According to r2SCAN+U+rVV10, Sr2CaBi2Cu2O8 (space group Ccc2) has a largest local spin moment inside an integration sphere of 0.56 μ_B, a splitting between spin-up and spin-down bands averaged over the top 1 eV of filled states of 0.001 eV, a mean spin-splitting energy over the first 1 eV of the unoccupied bands of 0.002 eV and an energy difference E_non-AM − E_AM between the most stable non-altermagnetic and altermagnetic orders of 0.0 meV per magnetic atom.
At the DFT-r2SCAN level, F6ReSn (space group #225) shows a largest local spin moment inside an integration sphere of 1.50 μ_B.
At the DFT-r2SCAN level, AlHf3Mn8 (space group #156) shows a largest local spin moment inside an integration sphere of 3.08 μ_B.
At the DFT-r2SCAN level, FeGeV6 (space group #200) shows a largest local spin moment inside an integration sphere of 1.79 μ_B.